r2SCAN+D3(BJ) predicts that SrHfO3 (space group Cmcm) (+3% biaxial strain in the (010) plane) has a mean electronic relative permittivity of 4.074 and a long-wavelength refractive index (mean over directions) of 2.018.
HSE predicts that Nb₂CdC (space group P6₃/mmc, no. 194) (remark: without LO-TO splitting) has a top optical phonon of 673 cm-1.